CuMg2AlSe4 (I-42m)
functional: HSE06
κL along the highest-κL direction (BTE, HSE06, 300 K): 5.18 W m-1 K-1

CdZn3O4 (P-43m)
functional: HSE06
κL along the highest-κL direction (BTE, HSE06, 300 K): 22.18 W m-1 K-1

chalcopyrite-type ZnGeP2, temperature: 300
functional: HSE06
κL along the highest-κL direction (BTE, HSE06, 300 K): 42.09 W m-1 K-1
direction-averaged LTC in the isotopically pure limit at room temperature (phonon BTE at the HSE06 level): 43.98 W m-1 K-1
τ_4ph⁻¹/τ_tot⁻¹ for heat-carrying phonons at room temperature (HSE06, Boltzmann equation): 8.3 %
Λ50 at room temperature (phonon BTE, HSE06): 520.0 nm
a-axis lattice thermal conductivity at room temperature (BTE, HSE06): 40.29 W m-1 K-1
κL along b at room temperature (BTE, HSE06): 40.29 W m-1 K-1
observed: thermal conductivity 35 W/(m K) (single crystal, in the basal plane)

Cd3InAlO6 (R3m), temperature: 300
functional: HSE06
κL along the highest-κL direction (BTE, HSE06, 300 K): 9.68 W m-1 K-1
direction-averaged LTC in the isotopically pure limit at room temperature (phonon BTE at the HSE06 level): 7.68 W m-1 K-1
τ_4ph⁻¹/τ_tot⁻¹ for heat-carrying phonons at room temperature (HSE06, Boltzmann equation): 10.9 %
Λ50 at room temperature (phonon BTE, HSE06): 28.4 nm
a-axis lattice thermal conductivity at room temperature (BTE, HSE06): 9.68 W m-1 K-1
κL along b at room temperature (BTE, HSE06): 9.68 W m-1 K-1

SiNCl (Pca21), temperature: 300
functional: HSE06+D3
κL along the highest-κL direction (BTE, HSE06, 300 K): 22.09 W m-1 K-1
direction-averaged LTC in the isotopically pure limit at room temperature (phonon BTE at the HSE06 level): 14.49 W m-1 K-1
τ_4ph⁻¹/τ_tot⁻¹ for heat-carrying phonons at room temperature (HSE06, Boltzmann equation): 10.7 %
Λ50 at room temperature (phonon BTE, HSE06): 21.9 nm
a-axis lattice thermal conductivity at room temperature (BTE, HSE06): 17.67 W m-1 K-1
κL along b at room temperature (BTE, HSE06): 1.15 W m-1 K-1

CdAl4As4S (R3m)
functional: HSE06
κL along the highest-κL direction (BTE, HSE06, 300 K): 25.28 W m-1 K-1

perovskite BaSnO3
functional: HSE06
κL along the highest-κL direction (BTE, HSE06, 300 K): 7.95 W m-1 K-1

orthorhombic ZnGeN2
functional: HSE06
κL along the highest-κL direction (BTE, HSE06, 300 K): 67.45 W m-1 K-1
relative increase in HSE06 κph at room temperature with all elements monoisotopic: 7.8 %